First-principles data

At the r²SCAN with half a core hole level, an O atom (neighbours Ga at 1.88 Å (which has 5 O), Ga at 1.89 Å (5 O), Ga at 1.98 Å (4 O); 2.93 Å from the defect) at an O vacancy (charge 0; the missing O was bonded to 3 Ga; nearest metals Ga at 1.4 Å, Ga at 1.7 Å, Ga at 2.8 Å, Ga at 3.1 Å and Ga at 3.3 Å) in non-crystalline In-Ga oxide of metal composition In:Ga = 1:5 (remark: such values missed their lab check; a learned potential made the glass; includes a lasting rearrangement of the glass) shows a change in oxygen K-edge X-ray absorption onset energy from that of the same atom without the defect of -1.07 eV and an O K-edge absorption centroid shift relative to the same atom without the defect of -0.05 eV.

At the r²SCAN with half a core hole level, an O atom (neighbours Zn at 1.83 Å (which has 3 O), Zn at 1.86 Å (4 O), Zn at 1.91 Å (4 O); 2.89 Å from the defect) at an O vacancy (charge +2; the missing O was bonded to 1 In, 1 Ga and 1 Zn; nearest metals Zn at 2.2 Å, Ga at 3.0 Å, Zn at 3.4 Å, In at 3.4 Å and Zn at 3.4 Å) in reduced-density amorphous InGaZnO4 (ρ = 5.24 g cm⁻³) (remark: such values missed their lab check; a learned potential made the glass; the structure isn't a minimum in HSE06; includes a lasting rearrangement of the glass) shows a change in oxygen K-edge X-ray absorption onset energy from that of the same atom without the defect of -1.15 eV and an O K-edge absorption centroid shift relative to the same atom without the defect of -0.16 eV.

According to r²SCAN with a full core hole, an O atom (of a hydroxyl; neighbours Ga at 1.86 Å (which has 4 O), Zn at 1.95 Å (4 O); H at 0.973 Å; 0.97 Å from the defect) at interstitial H (charge +1; as a hydroxyl; nearest metals Ga at 2.4 Å, Zn at 2.6 Å, Zn at 2.9 Å, Ga at 3.2 Å and Zn at 3.2 Å) in non-crystalline Ga-Zn oxide of metal composition Ga:Zn = 1:1 (remark: such values missed their lab check; a learned potential made the glass; includes a lasting rearrangement of the glass) has a change in oxygen K-edge X-ray absorption onset energy from that of the same atom without the defect of 2.01 eV and an O K-edge absorption centroid shift relative to the same atom without the defect of 0.90 eV.

At the r²SCAN with a full core hole level, an O atom (of a hydroxyl; neighbours Zn at 2.03 Å (which has 5 O), Zn at 2.05 Å (4 O), In at 2.26 Å (6 O); H at 0.969 Å; 0.97 Å from the defect) at interstitial H (charge +1; as a hydroxyl; nearest metals Zn at 2.4 Å, Zn at 2.4 Å, Zn at 2.5 Å, Zn at 2.6 Å and In at 2.8 Å) in non-crystalline In-Zn oxide of metal composition In:Zn = 1:2 (remark: such values missed their lab check; a learned potential made the glass) shows a change in oxygen K-edge X-ray absorption onset energy from that of the same atom without the defect of 1.33 eV and an O K-edge absorption centroid shift relative to the same atom without the defect of 0.82 eV.

According to r²SCAN with a full core hole, an O atom (neighbours Zn at 1.97 Å (which has 4 O), Zn at 1.98 Å (4 O), Zn at 2.00 Å (3 O), In at 2.14 Å (5 O); 3.66 Å from the defect) at an O vacancy (charge 0; the missing O was bonded to 1 In and 3 Zn; nearest metals Zn at 1.6 Å, Zn at 1.7 Å, In at 2.2 Å, Zn at 2.6 Å and Zn at 3.1 Å) in non-crystalline In-Zn oxide of metal composition In:Zn = 1:5 (remark: such values missed their lab check; a learned potential made the glass) has a change in oxygen K-edge X-ray absorption onset energy from that of the same atom without the defect of 0.07 eV and an O K-edge absorption centroid shift relative to the same atom without the defect of 0.34 eV.

At the r²SCAN with half a core hole level, an O atom (neighbours Ga at 1.92 Å (which has 4 O), Ga at 2.00 Å (4 O), Zn at 2.06 Å (4 O), Zn at 2.26 Å (4 O); 2.39 Å from the defect) at an O vacancy (charge +2; the missing O was bonded to 1 Ga and 3 Zn; nearest metals Ga at 2.0 Å, Zn at 2.1 Å, Zn at 2.7 Å, Zn at 2.8 Å and Ga at 3.4 Å) in a-In–Ga–Zn–O with cation ratio In:Ga:Zn = 1:3:6 (remark: such values missed their lab check; a learned potential made the glass) shows a change in oxygen K-edge X-ray absorption onset energy from that of the same atom without the defect of 0.28 eV and an O K-edge absorption centroid shift relative to the same atom without the defect of -0.33 eV.

According to LAK with a full core hole on r²SCAN geometries, an O atom (neighbours Zn at 1.98 Å (which has 4 O), Zn at 1.98 Å (4 O), Zn at 2.09 Å (4 O), In at 2.10 Å (5 O); 2.54 Å from the defect) at an O vacancy (charge +2; the missing O was bonded to 1 In, 1 Ga and 2 Zn; nearest metals Zn at 2.1 Å, Zn at 2.3 Å, In at 2.4 Å, Ga at 2.4 Å and Zn at 3.3 Å) in amorphous In-Ga-Zn oxide (In:Ga:Zn = 2:1:3) (remark: such values missed their lab check; a learned potential made the glass) has a change in oxygen K-edge X-ray absorption onset energy from that of the same atom without the defect of -0.38 eV and an O K-edge absorption centroid shift relative to the same atom without the defect of 0.03 eV.

At the r²SCAN with a full core hole level, an O atom (neighbours Zn at 1.97 Å (which has 4 O), In at 2.10 Å (5 O), Zn at 2.10 Å (4 O), In at 2.33 Å (6 O); 1.61 Å from the defect) at an O vacancy (charge +2; the missing O was bonded to 1 In and 2 Zn; nearest metals Zn at 2.0 Å, Zn at 2.1 Å, In at 2.3 Å, Zn at 3.2 Å and In at 3.6 Å) in non-crystalline In-Zn oxide of metal composition In:Zn = 5:1 (remark: such values missed their lab check; a learned potential made the glass) shows a change in oxygen K-edge X-ray absorption onset energy from that of the same atom without the defect of 0.17 eV and an O K-edge absorption centroid shift relative to the same atom without the defect of 0.81 eV.

According to r²SCAN with half a core hole, an O atom (neighbours Zn at 1.99 Å (which has 4 O), Zn at 2.00 Å (4 O), Zn at 2.06 Å (4 O), In at 2.20 Å (4 O); 2.74 Å from the defect) at an O vacancy (charge +2; the missing O was bonded to 1 In and 3 Zn; nearest metals Zn at 2.3 Å, Zn at 2.3 Å, Zn at 2.5 Å, In at 2.5 Å and Zn at 3.1 Å) in non-crystalline In-Zn oxide of metal composition In:Zn = 1:3 (remark: such values missed their lab check; a learned potential made the glass; includes a lasting rearrangement of the glass) has a change in oxygen K-edge X-ray absorption onset energy from that of the same atom without the defect of -0.35 eV and an O K-edge absorption centroid shift relative to the same atom without the defect of 0.01 eV.

According to r²SCAN with half a core hole, an O atom (of a hydroxyl; neighbours Ga at 1.95 Å (which has 4 O), Ga at 1.99 Å (5 O); H at 0.977 Å; 0.98 Å from the defect) at interstitial H (charge +1; as a hydroxyl; nearest metals Ga at 2.5 Å, Ga at 2.5 Å, Zn at 2.6 Å, Zn at 2.9 Å and Ga at 3.1 Å) in amorphous Ga-Zn oxide (Ga:Zn = 5:1) (remark: such values missed their lab check; a learned potential made the glass) has a change in oxygen K-edge X-ray absorption onset energy from that of the same atom without the defect of 1.71 eV and an O K-edge absorption centroid shift relative to the same atom without the defect of 1.31 eV.

According to r²SCAN with half a core hole, a hydroxyl's O at interstitial H (charge +1) in non-crystalline Ga-Zn oxide of metal composition Ga:Zn = 2:1 (remark: such values missed their lab check; a learned potential made the glass; some sites include a lasting rearrangement of the glass) has a site-matched ΔE0 of the O K edge onset relative to the pristine host, averaged over 12 sites bonded to 2 Ga of 1.69 eV, an O K-edge onset shift relative to the same atom without the defect, averaged over the 10 sites bonded to 1 Ga and 1 Zn of 1.69 eV, an O K-edge onset shift relative to the same atom without the defect, averaged over the 8 sites bonded to 1 Ga and 2 Zn of 2.24 eV, a mean O K-edge XAS centroid shift over 32 sites, relative to the same atom in the defect-free structure of 1.26 eV, a shift in the centre of gravity of the O K-edge absorption with respect to the same atom in the absence of the defect, minimum across 32 sites of 0.70 eV and a defect-induced shift of the O K-edge XAS centroid for the same atom (highest of 32 sites) of 1.80 eV.

According to LAK with a full core hole on r²SCAN geometries, an O atom (neighbours Ga at 2.08 Å (which has 5 O), In at 2.17 Å (4 O), In at 2.25 Å (5 O), In at 2.32 Å (6 O); 3.05 Å from the defect) at an O vacancy (charge +2; the missing O was bonded to 3 In; nearest metals In at 2.3 Å, In at 2.6 Å, Ga at 2.9 Å, In at 3.3 Å and Ga at 3.4 Å) in non-crystalline In-Ga oxide of metal composition In:Ga = 2:1 (remark: such values missed their lab check; a learned potential made the glass) has a change in oxygen K-edge X-ray absorption onset energy from that of the same atom without the defect of -0.04 eV and an O K-edge absorption centroid shift relative to the same atom without the defect of -0.28 eV.

At the r²SCAN with half a core hole level, an O atom (neighbours In at 2.07 Å (which has 5 O), In at 2.23 Å (6 O), In at 2.27 Å (6 O), In at 2.39 Å (5 O); 2.26 Å from the defect) at an O vacancy (charge +2; the missing O was bonded to 3 In and 1 Ga; nearest metals In at 2.2 Å, In at 2.3 Å, Ga at 2.4 Å, In at 2.5 Å and In at 3.3 Å) in amorphous In-Ga-Zn oxide (In:Ga:Zn = 2:1:1) (remark: such values missed their lab check; a learned potential made the glass) shows a change in oxygen K-edge X-ray absorption onset energy from that of the same atom without the defect of 0.05 eV and an O K-edge absorption centroid shift relative to the same atom without the defect of -0.60 eV.

According to r²SCAN with half a core hole, an O atom (of a hydroxyl; neighbours Zn at 2.12 Å (which has 5 O), In at 2.18 Å (5 O), In at 2.34 Å (6 O); H at 0.987 Å; 0.99 Å from the defect) at interstitial H (charge +1; as a hydroxyl; nearest metals In at 2.5 Å, Zn at 2.5 Å, In at 2.6 Å, In at 2.8 Å and In at 3.0 Å) in a-In–Ga–Zn–O with cation ratio In:Ga:Zn = 4:1:1 (remark: such values missed their lab check; a learned potential made the glass) has a change in oxygen K-edge X-ray absorption onset energy from that of the same atom without the defect of 2.10 eV and an O K-edge absorption centroid shift relative to the same atom without the defect of 1.14 eV.

At the r²SCAN with a full core hole level, an O atom (neighbours In at 2.08 Å (which has 5 O), In at 2.20 Å (6 O), In at 2.22 Å (5 O), In at 2.34 Å (5 O); 2.47 Å from the defect) at an O vacancy (charge +2; the missing O was bonded to 3 In and 1 Zn; nearest metals In at 2.2 Å, In at 2.4 Å, Zn at 2.7 Å, In at 2.7 Å and Zn at 2.9 Å) in a-In–Ga–Zn–O with cation ratio In:Ga:Zn = 3:1:1 (remark: such values missed their lab check; a learned potential made the glass) shows a change in oxygen K-edge X-ray absorption onset energy from that of the same atom without the defect of -0.15 eV and an O K-edge absorption centroid shift relative to the same atom without the defect of 0.02 eV.

According to r²SCAN with a full core hole, an O atom (neighbours Ga at 1.96 Å (which has 5 O), Zn at 2.06 Å (5 O), In at 2.11 Å (5 O), In at 2.32 Å (5 O); 2.42 Å from the defect) at an O vacancy (charge +2; the missing O was bonded to 2 In, 1 Ga and 1 Zn; nearest metals In at 2.1 Å, Ga at 2.2 Å, In at 2.3 Å, Zn at 2.6 Å and In at 3.2 Å) in a-In–Ga–Zn–O with cation ratio In:Ga:Zn = 2:3:1 (remark: such values missed their lab check; a learned potential made the glass) has a change in oxygen K-edge X-ray absorption onset energy from that of the same atom without the defect of -0.09 eV and an O K-edge absorption centroid shift relative to the same atom without the defect of -0.30 eV.